Computed values

With r2SCAN, we obtain for FeRhAl2 (P4/mmm) a density of 6.84 g/cm³, an energy above competing phases of 45 meV/atom, a cohesive energy of 4.98 eV/atom and a states at Fermi level of 0.40 per eV per atom. With r2SCAN, we obtain for monoclinic Ta2ZrGe3 (P21/c, No. 14) a density of 10.56 g/cm³, an energy above competing phases of 66 meV/atom, a cohesive energy of 6.04 eV/atom and a states at Fermi level of 0.32 per eV per atom. With r2SCAN+rVV10, we obtain for tetragonal BiAgCu (I4/mmm, No. 139) a density of 10.65 g/cm³, an energy above competing phases of 136 meV/atom, a cohesive energy of 3.15 eV/atom and a states at Fermi level of 0.45 per eV per atom. With r2SCAN, we obtain for monoclinic SnSrO (C2/m, No. 12) a density of 5.30 g/cm³, an energy above competing phases of 82 meV/atom, a cohesive energy of 4.53 eV/atom and a states at Fermi level of 0.11 per eV per atom.